Computed values

crystal & symmetry & system & theory & remark & result \\
\hline
nickel(II) tungstate & No. 13 & Cl$_\text{O}$ (next to 1 Ni and 2 W), on 1 of 16 sublattice sites & r2SCAN+rVV10 & not the ground state; doubtful: it includes the strain energy of another functional's geometry & substitution energy 3.33 eV \\
Ir$_2$SrSi$_2$ & No. 129 & (100) surface, 4.1 Å thick layer & GGA-PBEsol & - & workfunction 3.65 eV \\
NiCo$_3$Se$_7$S & No. 8 & - & HSE & - & theoretical energy band gap 0.00 eV \\
Ta$_8$Se$_3$S & No. 107 & - & r2SCAN+D3(BJ) & - & atomic volume 18.4 Å^3/atom \\
Cu$_2$AgMg$_3$ & No. 123 & (110) surface, 4.4 Å thick layer & LDA & - & workfunction 3.88 eV \\
serrabrancaite (H$_2$MnPO$_5$) & - & S$_\text{O}$ (next to 1 P), on 1 of 20 sublattice sites & HSE & not the ground state & unit-cell edge length a 6.905 Å; lattice constant b 7.675 Å; length of lattice vector c 7.561 Å; mean dopant–nearest-neighbour distance 2.015 Å; per-atom volume change ΔV/V$_0$ 3.400 % \\
PdTl2Br2Cl4 & I4/mmm & - & r²SCAN & - & atomic volume 27.6 Å^3/atom \\
TeSe2 & - & Ta substituting for Te in a sheet, 1 in 16 & r²SCAN & - & unit-cell edge length a 3.968 Å; vertical height h between the lowest and highest atoms 3.319 Å; average distance from the dopant site to its 6 nearest neighbors 2.594 Å; change in the in-plane area per atom 0.612 % \\